{"compound": "Nb2V3Al", "space_group": "P63/mmc", "method": "r2SCAN meta-GGA", "states at the Fermi level per eV per atom of its element (Nb 4d)": 0.86, "states at the Fermi level per eV per atom of its element (V 3d)": 1.18, "states at the Fermi level per eV per atom of its element (Al 3p)": 0.22}
{"compound": "tetragonal SrPdAuGe2", "space_group": "I-4m2", "method": "r2SCAN meta-GGA", "quadrupole coupling size (Pd) [MHz]": 35.1, "highest NQR line (Pd) [MHz]": 10.5, "field gradient Vzz (Ge) [×10²¹ V/m²]": 5.44, "field gradient's asymmetry (Ge)": 0.51, "quadrupole coupling size (Ge) [MHz]": 25.8, "highest NQR line (Ge) [MHz]": 4.20}
{"compound": "orthorhombic Mg6Sn3Bi", "space_group": "Cmc21", "system": "Sn-119 Mossbauer data", "method": "r2SCAN meta-GGA", "mean isomer shift against CaSnO3 or SnO2 [mm/s]": 2.01}
{"compound": "orthorhombic RhIrGe2", "space_group": "Pmn21", "method": "r2SCAN meta-GGA", "bulk modulus [GPa]": 177}
{"compound": "monoclinic AlWO4", "space_group": "P21/c", "method": "HSE06 hybrid DFT", "sizes of the largest moments within atomic spheres (W) [μB]": 0.46}
{"compound": "tetragonal PuSn2Sb", "space_group": "P4/mmm", "method": "r2SCAN+rVV10", "mean Bader charge (Pu) [e]": 1.17, "mean Bader charge (Sn) [e]": -0.26, "mean Bader charge (Sb) [e]": -0.66}
{"compound": "orthorhombic La3IrSi2", "space_group": "Pnma", "method": "r2SCAN meta-GGA", "shear modulus [GPa]": 27.5, "Young's modulus [GPa]": 71.8, "Poisson ratio": 0.31, "density [g/cm³]": 7.04, "hydrostatic bulk modulus [GPa]": 59.9, "universal anisotropy index": 0.73}
{"compound": "monoclinic MnSbSe4", "space_group": "P2/m", "method": "r2SCAN+rVV10", "log moment slope with log volume": 0.19, "hydrostatic bulk modulus [GPa]": 28.6}
{"compound": "FeNiAs6", "space_group": "C2/m", "method": "r2SCAN meta-GGA", "formation energy [eV per atom]": -0.20}
{"compound": "Y3Sc2Sb3", "space_group": "P63/mcm", "method": "r2SCAN+rVV10", "states at the Fermi level [per eV per atom]": 0.58}
{"compound": "trigonal Tl3PbZn2F9", "space_group": "P-3m1", "method": "r2SCAN shifted to the HSE06 gap", "refractive index at long wavelengths": 1.81, "electronic permittivity": 3.28, "refractive index at 589 nm": 1.85, "birefringence at long wavelengths": 0.002, "birefringence at 589 nm": 0.001, "Abbe number": 33}
{"compound": "orthorhombic Ba3Rh2Sn3", "space_group": "Cmcm", "method": "r2SCAN meta-GGA", "states at the Fermi level per eV per atom of its element (Ba 5d)": 0.48, "states at the Fermi level per eV per atom of its element (Rh 4d)": 0.67, "states at the Fermi level per eV per atom of its element (Sn 5s)": 0.034, "states at the Fermi level per eV per atom of its element (Sn 5p)": 0.70}